Calculated properties

r2SCAN molecular dynamics predicts that the recoil ejection of Br from the surface of bromine-modified silicon (100) (starting surface: clean, p(2×2) asymmetric dimers, amount added: 1.7 atoms/nm²) (individual trajectory of bromine recoiling perpendicularly outward from the very top of the slab, initial kinetic energy 4.976 eV, 1 Br–Si bond to the surface, 0 K, 1.18 nm² cell) has an E$_⊥$(Br) at t = 16 fs of 4.13 eV, an E$_⊥$(Br) at t = 34.28 fs of 2.94 eV, an E$_⊥$(Br) at t = 52.32 fs of 2.05 eV, an E$_⊥$(Br) at t = 80.14 fs of 1.21 eV, an E$_⊥$(Br) at t = 111.94 fs of 0.88 eV and an E$_⊥$(Br) at t = 147.71 fs of 0.71 eV.